Relaxed structures from a DFT study of Cr on Au's site at the 1/2⟨110⟩ 60° dislocation in Au (Fm-3m)

They can include metastable forms and reference structures, such as a clean host or a free molecule. Learned potentials proposed many of the starting structures, and made any amorphous part.

The defect in the dipole's cell (Au629Cr, net moment 4 μB), relaxed in PBEsol with the first 429 atoms held:
630
Lattice="43.9403 0 -0.7218 1.2405 28.2963 0.7132 0 0 8.6613" pbc="T T T"
Au 36.045 0.956 -0.277
Au 27.482 3.318 -0.309
Au 32.586 3.256 -0.284
Au 22.343 3.484 -0.265
Au 42.462 10.467 -0.264
Au 44.093 12.923 -0.321
Au 37.706 3.279 -0.156
Au 29.203 5.614 -0.243
Au 34.266 5.583 -0.192
Au 24.117 5.735 -0.234
Au 30.933 7.942 -0.177
Au 25.957 8.037 -0.189
Au 40.888 8.031 -0.162
Au 37.557 10.347 -0.157
Au 39.202 12.779 -0.186
Au 40.848 15.215 -0.201
Au 42.473 17.647 -0.219
Au 41.219 1.049 -0.068
Au 39.33 5.637 -0.109
Au 35.922 7.942 -0.146
Au 42.842 3.41 -0.025
Au 39.181 20.022 -0.03
Au 3.418 10.666 0.269
Au 39.146 24.696 0.317
Au 1.867 8.208 0.388
Au 1.799 15.387 0.369
Au 40.818 26.998 0.543
Au 42.774 22.468 0.58
Au 0.494 5.775 0.713
Au 44.384 24.811 0.692
Au 2.457 1.239 0.805
Au 4.097 3.591 0.917
Au 33.466 0.942 1.093
Au 7.662 1.351 1.085
Au 30.035 3.273 1.136
Au 18.012 1.334 1.193
Au 12.848 1.4 1.218
Au 35.143 3.259 1.212
Au 24.919 3.391 1.15
Au 19.751 3.582 1.217
Au 31.735 5.588 1.218
Au 26.666 5.664 1.198
Au 21.545 5.822 1.233
Au 5.761 5.899 1.224
Au 43.357 8.107 1.224
Au 40.011 10.398 1.245
Au 41.647 12.837 1.196
Au 43.294 15.285 1.17
Au 38.634 0.983 1.28
Au 9.334 3.659 1.262
Au 14.542 3.7 1.284
Au 36.798 5.597 1.295
Au 16.305 5.97 1.303
Au 33.429 7.931 1.283
Au 28.44 7.978 1.257
Au 38.409 7.977 1.301
Au 23.492 8.119 1.263
Au 18.646 8.322 1.307
Au 35.1 10.313 1.308
Au 36.76 12.731 1.304
Au 38.409 15.168 1.304
Au 40.026 17.601 1.315
Au 41.597 20.023 1.274
Au 43.805 1.14 1.448
Au 40.27 3.332 1.357
Au 41.872 5.698 1.374
Au 11.007 5.981 1.366
Au 9.122 8.33 1.445
Au 13.89 8.419 1.369
Au 20.42 10.669 1.357
Au 15.572 10.831 1.417
Au 10.721 10.801 1.496
Au 12.356 13.234 1.533
Au 17.24 13.196 1.471
Au 4.005 22.616 1.545
Au 2.067 27.171 1.468
Au 5.866 10.718 1.619
Au 7.485 13.149 1.627
Au 9.132 15.587 1.625
Au 14.023 15.634 1.564
Au 10.79 18.008 1.618
Au 15.715 18.008 1.606
Au 7.477 20.34 1.625
Au 12.456 20.394 1.639
Au 9.081 22.722 1.625
Au 5.604 24.982 1.56
Au 7.237 27.334 1.633
Au 4.296 8.295 1.67
Au 4.246 15.476 1.737
Au 5.88 17.917 1.686
Au 2.531 20.204 1.712
Au 40.108 22.419 1.679
Au 14.144 22.739 1.703
Au 10.732 25.063 1.705
Au 0.971 10.565 1.813
Au 2.598 13.026 1.765
Au 0.98 17.745 1.847
Au 15.841 25.058 1.786
Au 38.207 26.967 1.826
Au 12.407 27.382 1.825
Au 17.54 27.356 1.858
Au 41.772 24.726 1.986
Au 43.414 27.073 2.108
Au 1.488 3.501 2.22
Au 3.093 5.848 2.314
Au 5.052 1.319 2.366
Au 36.045 0.956 2.61
Au 10.262 1.38 2.627
Au 27.482 3.318 2.578
Au 32.586 3.256 2.603
Au 22.343 3.484 2.622
Au 6.723 3.623 2.591
Au 29.203 5.614 2.644
Au 42.462 10.467 2.623
Au 44.093 12.923 2.566
Au 44.024 20.101 2.555
Au 15.429 1.388 2.66
Au 37.706 3.279 2.731
Au 11.938 3.695 2.737
Au 17.148 3.66 2.698
Au 34.266 5.583 2.695
Au 24.117 5.735 2.653
Au 18.942 5.908 2.709
Au 30.933 7.942 2.711
Au 35.922 7.942 2.741
Au 25.957 8.037 2.698
Au 40.888 8.031 2.725
Au 21.054 8.219 2.725
Au 37.557 10.347 2.73
Au 39.202 12.779 2.701
Au 40.848 15.215 2.687
Au 42.473 17.647 2.668
Au 41.219 1.049 2.819
Au 39.33 5.637 2.779
Au 8.383 5.939 2.796
Au 13.651 5.997 2.784
Au 11.514 8.386 2.846
Au 16.263 8.397 2.781
Au 17.998 10.77 2.828
Au 42.842 3.41 2.863
Au 13.146 10.839 2.897
Au 14.798 13.238 2.943
Au 39.181 20.022 2.857
Au 1.439 22.538 2.922
Au 3.031 24.902 2.941
Au 6.713 8.3 2.967
Au 8.297 10.752 2.992
Au 9.92 13.196 3.019
Au 11.576 15.624 3.033
Au 16.472 15.608 2.99
Au 6.548 22.679 3.028
Au 4.653 27.264 2.984
Au 5.044 13.1 3.134
Au 6.69 15.538 3.118
Au 8.333 17.971 3.086
Au 13.252 18.023 3.052
Au 4.998 20.283 3.091
Au 9.963 20.378 3.069
Au 14.952 20.387 3.098
Au 11.613 22.74 3.112
Au 8.168 25.039 3.072
Au 3.418 10.666 3.156
Au 3.428 17.845 3.199
Au 39.146 24.696 3.204
Au 13.289 25.069 3.204
Au 9.827 27.364 3.191
Au 1.867 8.208 3.275
Au 1.799 15.387 3.256
Au 14.975 27.384 3.3
Au 40.818 26.998 3.43
Au 42.774 22.468 3.467
Au 0.494 5.775 3.6
Au 44.384 24.811 3.579
Au 2.457 1.239 3.692
Au 4.097 3.591 3.804
Au 33.466 0.942 3.98
Au 7.662 1.351 3.972
Au 30.035 3.273 4.023
Au 24.919 3.391 4.037
Au 18.012 1.334 4.08
Au 12.848 1.4 4.105
Au 35.143 3.259 4.099
Au 19.751 3.582 4.104
Au 9.334 3.659 4.149
Au 31.735 5.588 4.105
Au 26.666 5.664 4.085
Au 21.545 5.822 4.12
Au 5.761 5.899 4.111
Au 28.44 7.978 4.144
Au 43.357 8.107 4.111
Au 40.011 10.398 4.132
Au 41.647 12.837 4.083
Au 43.294 15.285 4.057
Au 38.634 0.983 4.167
Au 40.27 3.332 4.244
Au 14.542 3.7 4.171
Au 36.798 5.597 4.182
Au 16.305 5.97 4.191
Au 33.429 7.931 4.17
Au 38.409 7.977 4.188
Au 23.492 8.119 4.15
Au 18.646 8.322 4.194
Au 35.1 10.313 4.195
Au 20.42 10.669 4.245
Au 36.76 12.731 4.191
Au 38.409 15.168 4.191
Au 40.026 17.601 4.202
Au 41.597 20.023 4.161
Au 43.805 1.14 4.335
Au 41.872 5.698 4.261
Au 11.007 5.981 4.253
Au 9.122 8.33 4.332
Au 13.89 8.419 4.257
Au 15.572 10.831 4.304
Au 10.721 10.801 4.383
Au 12.356 13.234 4.42
Au 17.24 13.196 4.358
Au 4.005 22.616 4.433
Au 5.604 24.982 4.447
Au 2.067 27.171 4.355
Au 5.866 10.718 4.506
Au 7.485 13.149 4.514
Au 9.132 15.587 4.512
Au 14.023 15.634 4.451
Au 10.79 18.008 4.505
Au 15.715 18.008 4.493
Au 7.477 20.34 4.512
Au 12.456 20.394 4.526
Au 9.081 22.722 4.512
Au 7.237 27.334 4.52
Au 4.296 8.295 4.557
Au 4.246 15.476 4.624
Au 5.88 17.917 4.573
Au 2.531 20.204 4.599
Au 40.108 22.419 4.566
Au 14.144 22.739 4.59
Au 10.732 25.063 4.592
Au 0.971 10.565 4.7
Au 2.598 13.026 4.652
Au 0.98 17.745 4.734
Au 15.841 25.058 4.673
Au 38.207 26.968 4.713
Au 12.407 27.382 4.712
Au 17.54 27.356 4.746
Au 41.772 24.726 4.873
Au 43.414 27.073 4.996
Au 1.488 3.501 5.107
Au 3.093 5.848 5.201
Au 5.052 1.319 5.253
Au 44.024 20.101 5.442
Au 36.045 0.956 5.497
Au 10.262 1.38 5.514
Au 15.429 1.388 5.547
Au 27.482 3.318 5.465
Au 32.586 3.256 5.49
Au 22.343 3.484 5.51
Au 6.723 3.623 5.478
Au 29.203 5.614 5.531
Au 24.117 5.735 5.54
Au 42.462 10.467 5.51
Au 44.093 12.923 5.453
Au 37.706 3.279 5.618
Au 11.938 3.695 5.624
Au 17.148 3.66 5.586
Au 34.266 5.583 5.582
Au 18.942 5.908 5.596
Au 30.933 7.942 5.598
Au 35.922 7.942 5.628
Au 25.957 8.037 5.586
Au 40.888 8.031 5.612
Au 21.054 8.219 5.612
Au 37.557 10.347 5.617
Au 39.202 12.779 5.588
Au 40.848 15.215 5.574
Au 42.473 17.647 5.555
Au 41.219 1.049 5.706
Au 39.33 5.637 5.666
Au 8.383 5.94 5.683
Au 13.651 5.997 5.671
Au 11.514 8.386 5.733
Au 16.263 8.397 5.668
Au 17.998 10.77 5.715
Au 39.181 20.022 5.744
Au 42.842 3.41 5.75
Au 13.145 10.839 5.784
Au 14.798 13.238 5.83
Au 1.439 22.538 5.809
Au 3.031 24.902 5.828
Au 6.713 8.3 5.855
Au 8.297 10.752 5.879
Au 9.92 13.196 5.906
Au 11.576 15.624 5.92
Au 16.472 15.608 5.877
Au 13.252 18.023 5.939
Au 6.548 22.679 5.916
Au 4.653 27.264 5.871
Au 3.418 10.666 6.043
Au 5.044 13.1 6.021
Au 6.69 15.538 6.005
Au 8.333 17.971 5.973
Au 4.998 20.283 5.978
Au 9.963 20.378 5.956
Au 14.952 20.387 5.985
Au 11.613 22.74 5.999
Au 8.168 25.039 5.959
Au 1.799 15.387 6.143
Au 3.428 17.845 6.086
Au 39.146 24.696 6.091
Au 13.289 25.069 6.091
Au 9.827 27.364 6.078
Au 1.867 8.208 6.162
Au 14.975 27.384 6.187
Au 40.818 26.998 6.317
Au 42.774 22.468 6.354
Au 0.494 5.775 6.487
Au 44.384 24.811 6.466
Au 2.457 1.239 6.579
Au 4.097 3.591 6.692
Au 33.466 0.942 6.867
Au 7.662 1.351 6.859
Au 30.035 3.273 6.91
Au 24.919 3.391 6.925
Au 43.294 15.285 6.944
Au 18.012 1.334 6.968
Au 12.848 1.4 6.992
Au 35.143 3.259 6.987
Au 19.751 3.582 6.991
Au 9.334 3.659 7.037
Au 31.735 5.588 6.992
Au 26.666 5.664 6.973
Au 21.545 5.822 7.007
Au 5.761 5.899 6.998
Au 28.44 7.978 7.031
Au 23.492 8.119 7.038
Au 43.357 8.107 6.999
Au 40.011 10.398 7.019
Au 41.647 12.837 6.971
Au 41.597 20.023 7.048
Au 38.634 0.983 7.053
Au 40.27 3.332 7.131
Au 14.542 3.7 7.058
Au 36.798 5.597 7.069
Au 41.872 5.698 7.149
Au 11.007 5.981 7.14
Au 16.305 5.97 7.078
Au 33.429 7.931 7.057
Au 38.409 7.977 7.075
Au 18.646 8.322 7.081
Au 13.89 8.419 7.144
Au 35.1 10.313 7.083
Au 20.42 10.669 7.131
Au 36.76 12.731 7.079
Au 38.409 15.168 7.079
Au 40.026 17.601 7.09
Au 43.805 1.14 7.223
Au 9.122 8.33 7.219
Au 15.572 10.831 7.191
Au 17.24 13.196 7.245
Au 2.067 27.171 7.242
Au 10.721 10.801 7.27
Au 12.356 13.234 7.307
Au 14.023 15.634 7.338
Au 4.005 22.616 7.32
Au 5.604 24.982 7.334
Au 4.296 8.295 7.444
Au 5.866 10.718 7.393
Au 7.485 13.149 7.402
Au 9.132 15.587 7.399
Au 10.79 18.008 7.392
Au 15.715 18.008 7.38
Au 7.477 20.34 7.399
Au 12.456 20.394 7.413
Au 9.081 22.722 7.399
Au 7.237 27.334 7.407
Au 2.598 13.026 7.539
Au 4.246 15.476 7.511
Au 5.88 17.917 7.461
Au 2.531 20.204 7.486
Au 40.108 22.419 7.454
Au 14.144 22.739 7.477
Au 10.732 25.063 7.479
Au 0.971 10.565 7.586
Au 0.98 17.745 7.621
Au 15.841 25.058 7.56
Au 38.207 26.967 7.601
Au 12.407 27.382 7.599
Au 17.54 27.356 7.633
Au 41.772 24.726 7.76
Au 43.414 27.073 7.883
Au 1.488 3.502 7.994
Au 5.052 1.319 8.14
Au 3.093 5.848 8.088
Au 44.024 20.101 8.33
Au 10.262 1.38 8.401
Au 15.429 1.388 8.434
Au 6.723 3.623 8.365
Au 11.938 3.695 8.511
Au 17.148 3.66 8.472
Au 18.942 5.908 8.483
Au 21.054 8.219 8.499
Au 8.383 5.939 8.569
Au 13.651 5.997 8.558
Au 11.514 8.386 8.62
Au 16.263 8.397 8.555
Au 17.998 10.77 8.602
Au 6.713 8.3 8.741
Au 13.146 10.839 8.671
Au 14.798 13.238 8.717
Au 1.439 22.538 8.695
Au 3.031 24.902 8.715
Au 8.297 10.752 8.766
Au 9.92 13.196 8.793
Au 11.576 15.624 8.807
Au 16.472 15.608 8.764
Au 13.252 18.023 8.826
Au 9.963 20.378 8.843
Au 6.548 22.679 8.802
Au 8.168 25.039 8.846
Au 4.653 27.264 8.757
Au 5.044 13.1 8.908
Au 6.69 15.538 8.892
Au 8.333 17.971 8.86
Au 4.998 20.283 8.865
Au 14.952 20.387 8.872
Au 11.613 22.74 8.886
Au 3.428 17.845 8.973
Au 13.289 25.069 8.977
Au 9.827 27.364 8.965
Au 14.975 27.384 9.074
Au 30.896 0.942 -0.38
Au 25.763 1.047 -0.358
Au 20.599 1.246 -0.287
Au 32.637 10.303 -0.127
Au 27.717 10.378 -0.125
Au 29.418 12.73 -0.063
Au 34.316 12.698 -0.104
Au 35.973 15.122 -0.089
Au 37.596 17.567 -0.06
Au 24.542 12.905 -0.035
Au 31.093 15.09 -0.011
Au 26.218 15.252 0.035
Au 32.751 17.485 0.034
Au 21.356 15.456 0.076
Au 27.899 17.604 0.092
Au 23.061 17.8 0.145
Au 29.618 19.93 0.128
Au 34.381 19.935 0.084
Au 32.195 22.328 0.143
Au 37.483 22.381 0.122
Au 24.884 20.139 0.176
Au 19.938 20.302 0.223
Au 26.912 22.39 0.194
Au 33.922 24.626 0.185
Au 28.705 24.665 0.232
Au 21.755 22.605 0.271
Au 23.527 24.862 0.302
Au 30.436 26.938 0.264
Au 35.604 26.94 0.29
Au 25.276 27.092 0.324
Au 20.11 27.293 0.396
Au 28.333 0.977 1.065
Au 23.184 1.144 1.116
Au 30.174 10.324 1.317
Au 25.274 10.458 1.324
Au 31.867 12.693 1.364
Au 26.975 12.804 1.393
Au 22.11 13.009 1.427
Au 33.536 15.088 1.397
Au 35.174 17.518 1.435
Au 28.651 15.145 1.458
Au 23.786 15.347 1.501
Au 18.917 15.546 1.534
Au 30.321 17.503 1.513
Au 36.775 19.989 1.484
Au 25.477 17.682 1.574
Au 20.623 17.891 1.6
Au 32.009 19.906 1.561
Au 27.265 20.013 1.588
Au 34.855 22.343 1.559
Au 29.562 22.357 1.626
Au 31.32 24.627 1.642
Au 22.41 20.226 1.658
Au 17.445 20.356 1.663
Au 24.324 22.519 1.689
Au 19.21 22.672 1.725
Au 36.533 24.661 1.655
Au 26.118 24.753 1.708
Au 33.019 26.925 1.703
Au 27.857 27.002 1.733
Au 20.952 24.952 1.774
Au 22.689 27.202 1.807
Au 30.897 0.943 2.508
Au 25.764 1.046 2.529
Au 20.599 1.247 2.6
Au 32.637 10.303 2.76
Au 27.717 10.377 2.762
Au 22.843 10.557 2.781
Au 29.419 12.724 2.824
Au 34.316 12.697 2.783
Au 35.974 15.122 2.799
Au 37.598 17.567 2.827
Au 24.54 12.897 2.853
Au 19.678 13.114 2.892
Au 31.092 15.093 2.874
Au 26.218 15.234 2.926
Au 32.747 17.486 2.92
Au 21.355 15.455 2.963
Au 27.899 17.575 2.99
Au 23.055 17.797 3.034
Au 18.175 17.963 3.049
Au 29.635 19.934 3.035
Au 34.392 19.934 2.97
Au 32.215 22.33 3.032
Au 37.486 22.381 3.01
Au 24.86 20.13 3.081
Au 19.928 20.301 3.11
Au 26.928 22.419 3.097
Au 33.929 24.629 3.073
Au 28.714 24.67 3.116
Au 21.757 22.605 3.156
Au 16.674 22.717 3.165
Au 23.529 24.861 3.187
Au 18.392 25.019 3.232
Au 30.438 26.941 3.152
Au 35.607 26.941 3.177
Au 25.271 27.102 3.211
Au 20.109 27.294 3.283
Au 28.333 0.976 3.953
Au 23.185 1.143 4.007
Au 30.174 10.322 4.206
Au 25.274 10.456 4.212
Au 31.867 12.694 4.251
Au 26.975 12.799 4.282
Au 22.111 13.009 4.315
Au 28.651 15.145 4.346
Au 33.536 15.089 4.283
Au 35.174 17.518 4.32
Au 23.787 15.348 4.39
Au 18.918 15.546 4.421
Au 30.321 17.503 4.403
Au 32.01 19.906 4.444
Au 36.775 19.99 4.376
Au 34.857 22.343 4.447
Au 25.478 17.682 4.455
Au 20.624 17.892 4.49
Au 27.261 20.019 4.529
Au 22.41 20.227 4.543
Au 29.563 22.358 4.509
Au 31.321 24.628 4.53
Au 36.533 24.661 4.543
Au 17.446 20.356 4.554
Au 24.321 22.521 4.572
Au 19.21 22.672 4.611
Au 26.118 24.753 4.591
Au 33.019 26.925 4.591
Au 27.857 27.001 4.62
Au 20.952 24.952 4.66
Au 22.688 27.202 4.693
Au 30.896 0.941 5.395
Au 25.763 1.047 5.416
Au 20.599 1.246 5.488
Au 32.637 10.304 5.647
Au 27.718 10.377 5.65
Au 22.844 10.559 5.668
Au 29.418 12.729 5.711
Au 34.316 12.698 5.67
Au 24.541 12.902 5.741
Au 35.973 15.122 5.685
Au 37.597 17.567 5.714
Au 19.679 13.116 5.779
Au 31.093 15.091 5.761
Au 26.218 15.246 5.815
Au 32.751 17.486 5.805
Au 21.357 15.458 5.851
Au 27.898 17.6 5.888
Au 23.063 17.804 5.922
Au 18.175 17.963 5.936
Au 29.62 19.936 5.939
Au 34.382 19.935 5.857
Au 32.199 22.329 5.922
Au 37.483 22.381 5.897
Au 24.885 20.148 5.987
Au 19.939 20.302 5.997
Au 26.908 22.388 6.002
Au 21.754 22.606 6.042
Au 33.923 24.627 5.961
Au 28.703 24.664 6
Au 30.435 26.937 6.04
Au 16.675 22.718 6.052
Au 23.526 24.863 6.073
Au 18.393 25.019 6.119
Au 35.604 26.94 6.065
Au 25.276 27.092 6.098
Au 20.11 27.293 6.17
Au 28.332 0.976 6.84
Au 23.186 1.14 6.892
Au 30.173 10.325 7.092
Au 25.275 10.459 7.098
Au 31.867 12.693 7.138
Au 26.975 12.804 7.168
Au 22.111 13.011 7.202
Au 33.535 15.089 7.171
Au 28.65 15.151 7.233
Au 35.174 17.518 7.208
Au 23.79 15.359 7.276
Au 18.918 15.546 7.308
Au 30.33 17.493 7.286
Au 25.497 17.729 7.346
Au 32.007 19.906 7.333
Au 36.772 19.99 7.261
Au 34.851 22.342 7.334
Au 20.624 17.892 7.375
Cr 27.27 20.009 7.387
Au 22.416 20.228 7.432
Au 17.449 20.356 7.439
Au 29.493 22.344 7.4
Au 31.302 24.614 7.416
Au 36.53 24.66 7.429
Au 24.31 22.531 7.465
Au 19.21 22.672 7.498
Au 26.121 24.748 7.48
Au 20.953 24.951 7.548
Au 33.014 26.92 7.478
Au 27.857 27 7.507
Au 22.689 27.202 7.581
Au 22.844 10.56 8.554
Au 19.679 13.115 8.666
Au 18.174 17.963 8.823
Au 16.675 22.718 8.939
Au 18.393 25.019 9.006
